Calculated properties

As4NiPd2PtY4 in No. 6 by r²SCAN -> mean distance from Ni to its 3 nearest neighbours 2.367 Å, mean distance from Pt to its 3 nearest neighbours 2.458 Å
Pd4Sc2YZn in No. 166, Zn-site Ga (Ga(Zn)), 1-in-4 replacement by r²SCAN -> lattice constant a 4.591 Å, lattice constant c 23.70 Å, mean distance from the doped site to its 14 nearest neighbours 2.933 Å, change in volume per atom 0.208 %
VPd9Sn2 in P4/mmm by r²SCAN -> density of states within about 0.4 eV of the Fermi level 0.475 states/eV per atom, spin polarisation near the Fermi level 35.41 %, largest spin moment on one atom 1.628 μB
CaN3Ti2 in No. 71 by PET-MAD-S 1.6 (machine-learned potential) -> bulk modulus 160 GPa
C3Hf2NTa2 in No. 47, neutral antisite N on the C sublattice (N(C)) (next to 2 Hf and 4 Ta), 32-atom supercell by HISS -> density of states within about 0.4 eV of the Fermi level 0.201 states/eV per atom
BaBiO3 in R3, Sn substituting for Bi (site 2 of 2), 1 in 8 by r2SCAN+D3(BJ)-ATM -> net spin moment of the cell 1 μB, largest spin moment on one atom 0.145 μB
AsNi5Ti in No. 123 by GGA-PBEsol -> density of states within about 0.4 eV of the Fermi level 0.513 states/eV per atom
V3W5 in Im-3m, Nb substituting for W (next to 6 V and 2 W), 1 in 20 by HSE06 -> density of states within about 0.4 eV of the Fermi level 0.579 states/eV per atom
rubidium difluoroiodate in No. 29, (100) surface plane, 4.2 Å thick layer by HSE06 -> mean distance to the nearest neighbour 2.022 Å, distance between the film's outermost nuclei 2.490 Å, shortest distance between two atoms 1.756 Å
CsGeSbBr6 in P312, (11-20) surface, 7.2 Å film by HSE06 -> computed smallest direct gap 3.561 eV
CuPd3 in No. 194 by MACE-MPA-0 (machine-learned potential) -> bulk modulus 140 GPa
NiPt2AgCu4 in Pmm2 by GGA-PBEsol -> density of states within about 0.4 eV of the Fermi level 0.712 states/eV per atom, shear modulus (Hill average) 58.52 GPa, Young's modulus (Hill average) 159.3 GPa, highest zone-centre vibration of the computed cell 258.7 cm⁻¹, energy of mixing from Ni3AgCu4 and Pt3AgCu4 in the Pmm2 structure -10.29 meV/atom, Poisson's ratio (Hill average) 0.361